Calculated properties

Q: What does r2SCAN meta-GGA give for Cs$_{2}$Sc$_{2}$Sn$_{3}$O$_{10}$ [C2/m] (NSP calculation)?
A: The density is 5.68 g/cm³ and the cohesive energy is 5.21 eV/atom.

Q: What does DFT-LDA give for D022 niobium trialuminide (compare: elements)?
A: The volume in LDA is 15.30 Å³ per atom and the formation energy in LDA is -0.434 eV per atom.

Task: estimate the DFT (PBE) result for SmSF [P4/nmm].
Answer: bulk modulus 102 GPa

Q: What does r2SCAN+rVV10 give for Sr2NiMoO6 [I4/m]?
A: The density is 5.90 g/cm³, the energy above competing phases is -45 meV/atom and the cohesive energy is 5.78 eV/atom.

Q: What does r2SCAN+rVV10 give for AgTaCl$_{7}$ [C2/m] (remark: the magnetic order is undecided)?
A: The net moment is 0.1 μB per atom.

Task: estimate the r2SCAN meta-GGA result for Ba$_{2}$ThHfO$_{6}$ [Fm-3m].
Answer: computed least direct gap 4.70 eV

Task: estimate the DFT (PBEsol) result for Li$_{3}$NbO$_{4}$ (trilithium niobate) [P6$_{3}$mc].
Answer: energy of formation -2.5 eV per atom

Q: What does DFT (PBE) give for PbGeTeSe [R3m]?
A: The volume is 29 Å³ per atom.